DFT results

At the DFT-r2SCAN level, Ag4Mg2F9 (C2/c, No. 15) shows a field gradient Vzz (Mg) of -0.36 ×10²¹ V/m², a field gradient's asymmetry (Mg) of 0.64, a quadrupole coupling size (Mg) of 1.72 MHz and a highest NQR line (Mg) of 0.484 MHz. At the r2SCAN+rVV10 shifted to the HSE06 gap level, ordered KCaAs0.5P0.5 (P4mm, No. 99) shows a refractive index at long wavelengths of 2.33, an electronic permittivity of 5.44, a refractive index at 589 nm of 2.63, a birefringence at long wavelengths of 0.043, a birefringence at 589 nm of 0.039 and an onset of direct absorption at 1 per μm of 2.57 eV. According to r2SCAN+U, GaMoF6 (R-3, No. 148) has a bulk over shear modulus of 1.06, a longitudinal sound speed of 4.12 km/s, a transverse sound speed of 2.66 km/s, a mean sound speed of 2.92 km/s, a Debye temperature of 373 K and a minimum lattice thermal conductivity of 0.96 W/(m K). At the DFT-r2SCAN level, CuIn2AsS2 (I-4m2, No. 119) shows an interband ε2 (0.5 eV) of 3.1, an interband ε2 (0.75 eV) of 2.7, an interband ε2 (1 eV) of 2.5, an interband ε2 (1.25 eV) of 3.2, an interband ε2 (1.5 eV) of 4.4 and an interband ε2 (2 eV) of 2.9. According to DFT-r2SCAN, Nd2Cu(SO4)2(TeO3)2 (P-1, No. 2) has an electron mass (at 12° from the normal to the bc plane) of 41 m_e. At the DFT-r2SCAN level, PdAu5Sn8 (I-4, No. 82) shows a field gradient Vzz (Pd) of -0.87 ×10²¹ V/m², a field gradient's asymmetry (Pd) of 0.00, a quadrupole coupling size (Pd) of 13.9 MHz and a highest NQR line (Pd) of 4.17 MHz. At the DFT-r2SCAN level, Ho2In (P6_3/mmc, No. 194) shows an absorption of a small sphere in water (400 to 700 nm) of 19 μm²/μm³ and an absorption of a small sphere in water (700 to 1350 nm) of 5.0 μm²/μm³. According to r2SCAN+rVV10 shifted to the HSE06 gap, C5H3N3 (P2_12_12_1, No. 19) has a refractive index at long wavelengths of 1.77, an electronic permittivity of 3.12, a refractive index at 589 nm of 1.81, a birefringence at long wavelengths of 0.414, a birefringence at 589 nm of 0.450 and a Abbe number of 27. According to r2SCAN+rVV10, Tl2AgBrCl2 (Cmcm, No. 63) has a formation energy of -0.86 eV/atom. At the DFT-r2SCAN level, ScPt5Al (P4/mmm, No. 123) shows an elastic constant (C11) of 291 GPa, an elastic constant (C12) of 165 GPa, an elastic constant (C13) of 155 GPa, an elastic constant (C33) of 255 GPa, an elastic constant (C44) of 95.8 GPa and an elastic constant (C66) of 121 GPa. At the DFT-HSE06 level, NiPtSnO6 (P4_2nm, No. 102) shows a calculated least direct gap of 0.58 eV. At the DFT-r2SCAN level, UMn5P3 (Pnma, No. 62) shows a magnetic moment of 0.00 μB/atom. According to r2SCAN + SOC, Cs2AgSc3F12 (R-3m, No. 166) has a r2SCAN gap with the coupling of 3.93 eV. At the DFT-r2SCAN level, α-ZnP2 (P43212) shows a mean Bader basin volume (Zn) of 15.2 Å³ and a mean Bader basin volume (P) of 21.9 Å³. According to DFT-r2SCAN, Hf2Ni2Cu2InAl (P-4m2) (remark: metallic, and in good metals electrons carry most of the heat) has a bulk over shear modulus of 2.46, a longitudinal sound speed of 4.79 km/s, a transverse sound speed of 2.46 km/s, a mean sound speed of 2.75 km/s, a Debye temperature of 334 K and a minimum lattice thermal conductivity of 0.89 W/(m K). According to DFT-r2SCAN, La2NiGe (P2_1/m, No. 11) has an electrons per atom (filled shells, Ge 4s) of 1.4, a band centre from the Fermi level (filled shells, Ge 4s) of -8.30 eV, an electrons per atom (filled shells, Ge 4p) of 3.0 and a band centre from the Fermi level (filled shells, Ge 4p) of -2.12 eV.